DFT results

[r²SCAN+rVV10] P4/mbm Nb3Si2(110) on Pm-3m KMgF3(110): closest atomic contact across the interface = 1.83 Å, interface dipole = 1.34 eV